Calculated properties

crystal & system & method & remark & upper edge of the ALD window within the scanned range of 50 to 400 °C [°C] \\
\hline
thermal ALD of Ru on Ru(0001) from Ru(dmpd)2, then O2, then CH3OH & doses: 10 Pa for 2 s then 100 Pa for 10 s then 100 Pa for 10 s, with 5 s purges, dmpd: 2,4-dimethylpentadienyl & a mean-field microkinetic model on r²SCAN+rVV10//rev-vdW-DF2 (worse than guessing on published processes) & this model missed its lab check; the model has no sink for the precursor's carbon, so any that stays limits growth; no sign that the precursor is stable & 400 \\
RhH(CO)$_4$/H$_2$O$_2$ thermal ALD process for Rh on Rh(111) & doses: 10 Pa for 2 s then 100 Pa for 10 s, with 5 s purges & a mean-field microkinetic model on r²SCAN+rVV10//rev-vdW-DF2 (worse than guessing on published processes) & this model missed its lab check; the model has no sink for the precursor's carbon, so any that stays limits growth; no sign that the precursor is stable; the slab's lower magnetic state isn't used & 100 \\